DFT results

Within DFT (PBEsol), randomly placed Pd atoms on Ti sites in titanium disilicide (Fddd) (11.9 per 100 lattice sites, or 36% of the Ti sites) is found to have a shortest distance from Pd to the nearest Pd of 2.85 Å, a shortest distance from Pd to the nearest Ti of 2.94 Å, a shortest distance from Pd to the nearest Si of 2.37 Å, a shortest distance from Ti to the nearest Ti of 3.11 Å, a shortest distance from Ti to the nearest Si of 2.47 Å and a shortest distance from Si to the nearest Si of 2.38 Å.